Computed values

transition-state theory on ωB97M-V//r2SCAN+rVV10 predicts that the etch step (*O)2SiF2 + HF(g) → (*O)SiF3 + *OH (HF breaking the Si-O back bond) on OH-terminated a-SiO₂, 4.1 OH/nm² (Si site with initial d(Si–F) = 1.58, 1.58 Å and d(Si–O) = 1.59, 1.61 Å, 1.45 nm² supercell) (remark: r2SCAN+rVV10 missed its lab check on barriers; one patch of a glass that a learned potential made; one site of one small amorphous model; the surface is metastable, as it has a lower form) has a log10(rate/s⁻¹) per free site, from the gas at 1 Torr and 25 °C of -6.7, a log10(rate/s⁻¹) per free site, from the gas at 1 Torr and 250 °C of -2.8, a log10(rate/s⁻¹) per free site, from the gas at 1 Torr and 600 °C of -0.7, a common logarithm of the elementary-step rate constant in s⁻¹ at 25 °C, referenced to the adsorbed state of -1.0 and a common logarithm of the elementary-step rate constant in s⁻¹ at 250 °C, referenced to the adsorbed state of 4.8. transition-state theory on r2SCAN+rVV10 gives the etch step (*Si)3SiF + HCl(g) → (*Si)2SiClF + *SiH (HCl breaking the Si-Si back bond) on F/Si(111) at a coverage of one F on every top-layer Si atom (simulation box with 1.15 nm² in-plane area) (remark: this method missed its lab check on barriers) a log10(r/s⁻¹) for barrier crossing per vacant site from the gas at 1 Torr and 25 °C of -24.1, a log10(r/s⁻¹) for barrier crossing per vacant site from the gas at 1 Torr and 250 °C of -12.4, a log10(r/s⁻¹) for barrier crossing per vacant site from the gas at 1 Torr and 600 °C of -6.1 and a decadic logarithm of the barrier-crossing rate constant in s⁻¹ from the adsorbed state at 25 °C of -17.1.